Calculated properties

formula & symmetry & case & method & remark & result \\
\hline
Ge$_6$H$_{22}$N$_2$O$_6$P$_2$ & P2$_1$/c & - & MACE-MPA-0+D3(BJ) (machine-learned potential) & - & isotropic shear modulus μ (Hill approximation) 7.28 GPa; VRH Young's modulus 19.02 GPa; isotropic Poisson ratio (VRH) 0.306 \\
PtAg3 & I4/mmm & on the lattice of PtZn3 & PET-OMat-S (machine-learned potential) & - & isotropic shear modulus μ (Hill approximation) 58.98 GPa; VRH Young's modulus 165.4 GPa; c$_{11}$ 329.3 GPa; c$_{12}$ 309.5 GPa; c$_{13}$ 232.8 GPa; c$_{33}$ 335.3 GPa \\
Cd$_3$Hg$_3$Se$_2$Sn$_2$Te$_6$ & P1 & - & MACE-MPA-0 (machine-learned potential) & - & isotropic shear modulus μ (Hill approximation) 9.11 GPa; VRH Young's modulus 24.04 GPa; isotropic Poisson ratio (VRH) 0.320; longitudinal wave velocity of the polycrystalline aggregate 2.331 km s⁻¹; transverse sound velocity v$_t$ of the polycrystalline aggregate 1.200 km s⁻¹; Debye temperature Θ$_D$ from the average sound velocity 123.0 K \\
Cu2ZnSnS2Se2 & Fmm2 & - & PBEsol & - & isotropic shear modulus μ (Hill approximation) 27.78 GPa; VRH Young's modulus 73.91 GPa; isotropic Poisson ratio (VRH) 0.330; longitudinal wave velocity of the polycrystalline aggregate 4.555 km s⁻¹; transverse sound velocity v$_t$ of the polycrystalline aggregate 2.294 km s⁻¹; Debye temperature Θ$_D$ from the average sound velocity 277.7 K \\
Cd$_2$SSe$_3$Te$_6$Zn$_8$ & Pm & - & Stillinger-Weber (force field) & - & isotropic shear modulus μ (Hill approximation) 26.28 GPa; VRH Young's modulus 69.56 GPa; isotropic Poisson ratio (VRH) 0.323; longitudinal wave velocity of the polycrystalline aggregate 4.256 km s⁻¹; transverse sound velocity v$_t$ of the polycrystalline aggregate 2.175 km s⁻¹; Debye temperature Θ$_D$ from the average sound velocity 242.9 K \\
Fe$_2$MnSi & Fm$\bar{3}$m & - & PBEsol & doubtful & isotropic shear modulus μ (Hill approximation) 78.51 GPa; VRH Young's modulus 214.4 GPa; isotropic Poisson ratio (VRH) 0.365 \\
Hg$_5$S$_4$Te$_2$Zn & P3m1 & - & Stillinger-Weber (force field) & - & isotropic shear modulus μ (Hill approximation) 18.97 GPa; VRH Young's modulus 51.86 GPa; c$_{11}$ 89.31 GPa; c$_{12}$ 52.60 GPa; c$_{13}$ 50.61 GPa; c$_{33}$ 98.88 GPa \\
GeHf & Pnma & on the lattice of HfSi & PET-OMat-S (machine-learned potential) & - & isotropic shear modulus μ (Hill approximation) 71.94 GPa; VRH Young's modulus 188.7 GPa; isotropic Poisson ratio (VRH) 0.311; longitudinal wave velocity of the polycrystalline aggregate 4.652 km s⁻¹; transverse sound velocity v$_t$ of the polycrystalline aggregate 2.434 km s⁻¹; Debye temperature Θ$_D$ from the average sound velocity 314.2 K \\
BaO$_4$Ru & I4$_1$/a & - & SevenNet-0 (machine-learned potential) & not the ground state & isotropic shear modulus μ (Hill approximation) 17.95 GPa; VRH Young's modulus 48.50 GPa; c$_{11}$ 76.33 GPa; c$_{12}$ 49.96 GPa; c$_{13}$ 41.66 GPa; c$_{33}$ 71.25 GPa \\
H$_6$Rb$_3$Rh & Fm$\bar{3}$m & - & AM05 & - & isotropic shear modulus μ (Hill approximation) 15.53 GPa; VRH Young's modulus 38.62 GPa; c$_{11}$ 48.47 GPa; c$_{12}$ 13.33 GPa; c$_{44}$ 14.31 GPa \\
Ge$_2$LaPt$_2$Ti & P$\bar{3}$m1 & - & SevenNet-l3i5 (machine-learned potential) & - & isotropic shear modulus μ (Hill approximation) 24.96 GPa; VRH Young's modulus 69.86 GPa; c$_{11}$ 188.1 GPa; c$_{12}$ 124.9 GPa; c$_{13}$ 82.66 GPa; c$_{33}$ 129.8 GPa \\
Cl$_6$LaNa$_3$ & R3 & - & PET-OMat-S (machine-learned potential) & - & isotropic shear modulus μ (Hill approximation) 7.52 GPa; VRH Young's modulus 19.93 GPa; c$_{11}$ 29.77 GPa; c$_{12}$ 15.64 GPa; c$_{13}$ 13.70 GPa; c$_{33}$ 26.52 GPa \\
FeMoV$_6$ & Pm$\bar{3}$ & - & MACE-MPA-0 (machine-learned potential) & - & isotropic shear modulus μ (Hill approximation) 50.85 GPa; VRH Young's modulus 137.4 GPa; total energy with respect to the P4/mmm structure 39.64 meV atom⁻¹; isotropic Poisson ratio (VRH) 0.351; longitudinal wave velocity of the polycrystalline aggregate 5.533 km s⁻¹; transverse sound velocity v$_t$ of the polycrystalline aggregate 2.650 km s⁻¹ \\
Sc3Ni2Ag & P4/mmm & - & MACE-MPA-0 (machine-learned potential) & - & isotropic shear modulus μ (Hill approximation) 40.65 GPa; VRH Young's modulus 106.7 GPa; c$_{11}$ 149.7 GPa; c$_{12}$ 61.44 GPa; c$_{13}$ 69.15 GPa; c$_{33}$ 151.0 GPa \\
BiHInRb & P3m1 & on the lattice of RbGaBiH & r2SCAN & - & isotropic shear modulus μ (Hill approximation) 15.66 GPa; VRH Young's modulus 40.72 GPa; c$_{11}$ 77.32 GPa; c$_{12}$ 32.35 GPa; c$_{13}$ 22.35 GPa \\
O$_4$WY & I4$_1$/a & - & PET-MAD-S 1.6 (machine-learned potential) & - & isotropic shear modulus μ (Hill approximation) 31.39 GPa; VRH Young's modulus 88.11 GPa; c$_{11}$ 247.4 GPa; c$_{12}$ 148.8 GPa; c$_{13}$ 91.25 GPa; c$_{33}$ 227.1 GPa \\
Ag$_2$Al$_8$Ni$_2$RuW$_3$ & Fmmm & - & MACE-MPA-0 (machine-learned potential) & - & isotropic shear modulus μ (Hill approximation) 55.49 GPa; VRH Young's modulus 149.7 GPa; isotropic Poisson ratio (VRH) 0.349; longitudinal wave velocity of the polycrystalline aggregate 5.269 km s⁻¹; transverse sound velocity v$_t$ of the polycrystalline aggregate 2.537 km s⁻¹; Debye temperature Θ$_D$ from the average sound velocity 348.5 K \\
Co$_2$O$_6$PSb & Cmcm & - & PET-OMat-S (machine-learned potential) & not the ground state & isotropic shear modulus μ (Hill approximation) 36.86 GPa; VRH Young's modulus 97.17 GPa; isotropic Poisson ratio (VRH) 0.318; longitudinal wave velocity of the polycrystalline aggregate 5.367 km s⁻¹; transverse sound velocity v$_t$ of the polycrystalline aggregate 2.772 km s⁻¹; Debye temperature Θ$_D$ from the average sound velocity 396.1 K \\
Hg2Cd2S2TeSe & P1 & - & PET-OMAD-S (machine-learned potential) & - & isotropic shear modulus μ (Hill approximation) 14.11 GPa; VRH Young's modulus 38.72 GPa; maximum phonon frequency at Γ (simulation cell) 270.4 cm⁻¹; E − E(R3m ordering) -6.800 meV atom⁻¹; isotropic Poisson ratio (VRH) 0.372; longitudinal wave velocity of the polycrystalline aggregate 3.234 km s⁻¹ \\
HfMnAu6 & C2/m & - & PET-OMat-S (machine-learned potential) & - & isotropic shear modulus μ (Hill approximation) 31.73 GPa; VRH Young's modulus 88.31 GPa; isotropic Poisson ratio (VRH) 0.391; longitudinal wave velocity of the polycrystalline aggregate 3.282 km s⁻¹; transverse sound velocity v$_t$ of the polycrystalline aggregate 1.386 km s⁻¹; Debye temperature Θ$_D$ from the average sound velocity 178.8 K \\
PdPt & Pmmn & - & SevenNet-l3i5 (machine-learned potential) & - & isotropic shear modulus μ (Hill approximation) 59.84 GPa; VRH Young's modulus 164.2 GPa; isotropic Poisson ratio (VRH) 0.372; longitudinal wave velocity of the polycrystalline aggregate 4.273 km s⁻¹; transverse sound velocity v$_t$ of the polycrystalline aggregate 1.926 km s⁻¹; Debye temperature Θ$_D$ from the average sound velocity 259.2 K \\
PtRhScSn & I$\bar{4}$m2 & - & PET-OMAD-S (machine-learned potential) & - & isotropic shear modulus μ (Hill approximation) 61.61 GPa; VRH Young's modulus 163.7 GPa; c$_{11}$ 216.7 GPa; c$_{12}$ 120.2 GPa; c$_{13}$ 135.5 GPa; c$_{33}$ 217.3 GPa \\
PdRu$_3$Sc$_4$ & Cmmm & - & PET-OMat-S (machine-learned potential) & - & isotropic shear modulus μ (Hill approximation) 50.58 GPa; VRH Young's modulus 134.5 GPa; isotropic Poisson ratio (VRH) 0.330; longitudinal wave velocity of the polycrystalline aggregate 5.244 km s⁻¹; transverse sound velocity v$_t$ of the polycrystalline aggregate 2.642 km s⁻¹; Debye temperature Θ$_D$ from the average sound velocity 343.8 K \\
Ge2CuS3 & P-3m1 & - & PET-OMAD-S (machine-learned potential) & - & isotropic shear modulus μ (Hill approximation) 23.79 GPa; VRH Young's modulus 65.42 GPa; c$_{11}$ 122.4 GPa; c$_{12}$ 71.75 GPa; c$_{13}$ 69.10 GPa; c$_{33}$ 122.1 GPa \\
P2-NaCoO2 & P63/mmc & - & LDA+U & - & isotropic shear modulus μ (Hill approximation) 97.42 GPa; VRH Young's modulus 245.4 GPa; c$_{11}$ 363.9 GPa; c$_{12}$ 108.3 GPa; c$_{13}$ 83.79 GPa \\
Mn$_2$WZn & P4/mmm & - & PET-OMat-S (machine-learned potential) & - & isotropic shear modulus μ (Hill approximation) 78.37 GPa; VRH Young's modulus 191.4 GPa; c$_{11}$ 170.9 GPa; c$_{12}$ 78.37 GPa; c$_{13}$ 77.94 GPa; c$_{33}$ 226.2 GPa \\
NaCuS & P63/mmc & - & PET-MAD-S 1.6 (machine-learned potential) & - & isotropic shear modulus μ (Hill approximation) 31.94 GPa; VRH Young's modulus 79.43 GPa; isotropic Poisson ratio (VRH) 0.244; longitudinal wave velocity of the polycrystalline aggregate 5.025 km s⁻¹; transverse sound velocity v$_t$ of the polycrystalline aggregate 2.926 km s⁻¹; Debye temperature Θ$_D$ from the average sound velocity 371.5 K \\
W8Pt & I4/mmm & - & PET-MAD-S 1.6 (machine-learned potential) & - & isotropic shear modulus μ (Hill approximation) 110.3 GPa; VRH Young's modulus 289.1 GPa; c$_{11}$ 352.6 GPa; c$_{12}$ 228.4 GPa; c$_{13}$ 178.7 GPa; c$_{33}$ 419.9 GPa \\
Al$_4$NiRhRu$_2$ & P4mm & - & r2SCAN & - & isotropic shear modulus μ (Hill approximation) 117.1 GPa; VRH Young's modulus 295.1 GPa; c$_{11}$ 336.4 GPa; c$_{12}$ 139.6 GPa; c$_{13}$ 132.7 GPa; c$_{33}$ 362.0 GPa \\
BeCu$_2$Te$_4$Ti & I$\bar{4}$ & - & PET-MAD-S 1.6 (machine-learned potential) & - & isotropic shear modulus μ (Hill approximation) 14.59 GPa; VRH Young's modulus 40.24 GPa; c$_{11}$ 66.63 GPa; c$_{12}$ 48.86 GPa; c$_{13}$ 49.64 GPa; c$_{33}$ 71.78 GPa \\
Ir$_4$Nb$_3$Ru$_5$ & Pmmm & - & MACE-MPA-0 (machine-learned potential) & - & isotropic shear modulus μ (Hill approximation) 156.8 GPa; VRH Young's modulus 402.4 GPa; isotropic Poisson ratio (VRH) 0.283; longitudinal wave velocity of the polycrystalline aggregate 6.045 km s⁻¹; transverse sound velocity v$_t$ of the polycrystalline aggregate 3.325 km s⁻¹; Debye temperature Θ$_D$ from the average sound velocity 445.9 K \\
RbIF & I4/mmm & - & PET-MAD-S 1.6 (machine-learned potential) & - & isotropic shear modulus μ (Hill approximation) 7.05 GPa; VRH Young's modulus 19.02 GPa; c$_{11}$ 32.35 GPa; c$_{12}$ 8.14 GPa; c$_{13}$ 13.04 GPa; c$_{33}$ 70.71 GPa \\